{"formula": "tetragonal Ca2CuFeO3S(100)", "sg": "P4/nmm", "case": "3.7 Å thick", "xc": "PBEsol", "mean nearest-neighbor separation [Å]": 2.060, "separation of the film's two opposite outermost atomic planes [Å]": 4.606, "separation of the closest pair of atoms [Å]": 1.853}